DFT results

According to LAK with a full core hole on r2SCAN geometries, the O atom (of those within 4 Å) whose 1s level changes most at an O vacancy (charge +2) in amorphous In-Ga-Zn-O (In:Ga:Zn = 1:1:2) (remark: such values missed their lab check; a learned potential made the glass; some sites aren't minima in HSE06; most sites include a lasting rearrangement of the glass) has a centroid energy E_c of the O K-edge X-ray absorption spectrum (integration window 528–548 eV, 1 eV broadening, measured ZnO peak as energy calibrant, largest value for 16 sites) of 538.82 eV, a site-to-site scatter of the normalized first moment of the O K-edge absorption spectrum (1σ, 16 sites) of 0.22 eV, a mean shift of the O K-edge absorption onset relative to the same atom in the defect-free structure (16 sites) of -0.22 eV, a lowest value over 16 sites of the oxygen K-edge X-ray absorption onset shift, referenced to the same atom without the defect of -1.12 eV, a chemical shift of the O K absorption edge onset relative to the same atom with no defect (top of the range over 16 sites) of 0.98 eV and an O K-edge NEXAFS onset shift scatter (1σ, N = 16 sites) of 0.48 eV. According to r2SCAN+rVV10, substitutional Cr on the W site next to Se vacancy in freestanding 2H-WSe₂ monolayer (remark: such values missed their lab check) has a transition level ε(+1/0) measured from the VBM of -0.16 eV, a transition level ε(+1/0) measured down from the CBM of 1.86 eV, an ε(+1/0) vs. vacuum of -5.50 eV, a transition level ε(0/−1) measured from the VBM of 0.79 eV, a transition level ε(0/−1) measured down from the CBM of 0.91 eV and an ε(0/-1) vs. vacuum of -4.55 eV. At the r2SCAN+rVV10 level, NiSi(010) (Pnma, b < a and b < c) with 14.2 H atoms per nm² adsorbed on the clean surface (in-plane supercell area: 1.13 nm2) (remark: a rebuilt layer, which a real surface needn't reach; the starting surface has a lower form) shows a mean net atomic charge (Bader) of added H with 1 Si neighbors of -0.67 e and a d(H-Si), mean for added H bonded to 1 Si of 1.486 angstrom. According to HISS, interstitial Fe in alpha-quartz SiO2 (P3221) (net spin 3 μB at charge +1 and 4 μB at charge 0, in a metastable form at charge +1) (remark: such values missed their lab check) has a Franck-Condon photoionization energy for electron release from charge 0 of 5.83 eV and a photon energy of vertical emission on hole capture at charge 0, if radiative of 3.15 eV. According to rev-vdW-DF2, the reaction MoO(PhMe)* → Mo(PhMe)* + O* on Mo(110) (remark: this method missed its lab check; the saddle has no imaginary mode on a rigid slab) has a barrier height from the adsorbed reactant to the transition state of 0.78 eV. According to HSE06 ΔSCF on r2SCAN+rVV10 geometries, an N atom (bonded to 2 C and Zr) of intact adsorbed Zr(NMe2)4 on bare α-Al2O3(0001) (coverage 0.73 per nm²) (remark: not checked against measurements) has a N 1s binding energy shift with respect to N bound to 2 C and one Zr in gas-phase TDMAZr of -0.07 eV. At the rev-vdW-DF2//r2SCAN+rVV10 level, a neutral As atom on Si's site in Si(001)-(2×1):H (2.36 nm² simulation cell) (remark: r2SCAN+rVV10 missed its lab check) shows a segregation energy to the 6th atomic layer from the 9th (negative = energetically favored) of 0.01 eV and a segregation energy from the ninth atomic layer to the top atomic layer, with that site's H gone to the gas as ½ H2 (negative if favourable) of -0.90 eV. According to HSE06-D3//r2SCAN+rVV10, CF4 adsorbed on 4H-SiC(0001), with one OH on each top Si atom (coverage 1.02 per nm², intact) (remark: not checked against measurements; an idealized termination) has an adsorbate binding energy E_b (more negative = stronger binding) of -0.14 eV. At the DD-r2SCAN level, the point defect Pt_Si in zinc-blende Si₀.₅Ge₀.₅ (ordered alloy, total magnetic moment 1 μB for q = +1 and 2 μB for q = 0) (remark: the same atoms are lower as another defect; the spin is unsure) shows a mass-weighted structural difference ΔQ = (Σ m_i ΔR_i²)^½ between charge states +1 and 0 of 1.97 amu^½ Å and a max. atomic displacement, +1/0 of 0.08 angstrom. At the r2SCAN+rVV10 level, OH on P's site in free-standing monolayer phosphorene (remark: the carrier is lower when delocalised; such values missed their lab check) shows a transition level ε(0/−1) measured from the VBM of 1.75 eV, a transition level ε(0/−1) measured down from the CBM of -0.71 eV and an ε(0/-1) vs. vacuum of -3.45 eV. At the PBEsol level, randomly distributed Si vacancies in TiSi₂ (titanium disilicide) (Cmcm, orthorhombic) (Si-site fraction 9%, overall site fraction 6.1/100) shows an atomic RMSD from ideal lattice sites of 0.08 angstrom and a largest principal strain against the perfect crystal at equal volume (in any cell, uncertain by up to 2 points) of 0.6 %. According to r²SCAN, an excess Mo atom dissolved in fluorosilicate glass (SiOF) at 7% F (charge +1 e, most stable site in each amorphous cell, cell-averaged) (remark: this method missed its lab check; the glass is a bond-switching model) has a shortest Mo–X distance (X = any atom) of 2.26 angstrom.